DFT results

crystal  space group  case  method  remark  result
Ba₂SrCaSb₂  P-4m2, tetragonal  -  r²SCAN  doubtful: the average over energy may be far from the value at the Fermi level itself, and can even change the other way  near-Fermi-level density of states (DOS, window half-width ≈ 0.2 eV) 1.568 states/eV per atom
Ca₄Sn₂SeS₇  Pm, monoclinic  -  HSE06  -  Γ-point frequency of the computational cell's topmost phonon branch 336.6 cm⁻¹; mixing enthalpy with respect to Pbam Ca₂SnS₄ and Pbam Ca₂SnSe₄ -4.197 meV per atom
SnPt₃S₆Se₂  P3m1, trigonal  -  MACE-MPA-0+D3(BJ) (machine-learned potential)  -  lowest optical phonon frequency at Γ (imaginary shown as negative) 20.04 cm⁻¹
BeZnTe₂  P-4m2, tetragonal  -  r²SCAN+D3(BJ)-ATM  -  one-third of the trace of the high-frequency dielectric tensor 7.358; orientationally averaged refractive index in the long-wavelength limit 2.712; ne − no 0.016
NbAu₃  P6₃/mmc, hexagonal  -  PBEsol  -  near-Fermi-level density of states (DOS, window half-width ≈ 0.2 eV) 0.948 states/eV per atom; Hill shear modulus 51.34 GPa; Hill-averaged Young's modulus 141.1 GPa; C11 229.8 GPa; C12 168.8 GPa; C13 138.8 GPa
Nb₇Cu  P4/mmm, tetragonal  -  HSE06  -  average volume per atom 17.2 Å³ per atom
Ba₂Ca₂Ag₃AuBi₄  Cm, monoclinic  -  HSE06  -  theoretical bandgap energy 0.00 eV
Hg₅S₂Se₂Te  R3m, rhombohedral  -  r²SCAN  -  formation energy per atom -0.21 eV/atom
In₂GaAlN₂P₂  Amm2, orthorhombic  -  r²SCAN  -  Γ-point frequency of the computational cell's topmost phonon branch 508.3 cm⁻¹; mixing enthalpy with respect to Amm2 Ga₃AlN₂P₂ and Amm2 In₃AlN₂P₂ -0.977 meV per atom
ZrNiP  P-6m2  -  rSCAN  -  formation energy per atom -1.27 eV/atom
VPSe  Immm, orthorhombic  lattice fixed to that of NbPSe  PBEsol  -  near-Fermi-level density of states (DOS, window half-width ≈ 0.2 eV) 0.920 states/eV per atom; degree of spin polarisation around EF 12.55 %; maximum spin magnetic moment on a single atom 0.139 μB
Al₆SbAsTe₄  C2/m, monoclinic  -  LDA  -  near-Fermi-level density of states (DOS, window half-width ≈ 0.4 eV) 0.278 states/eV per atom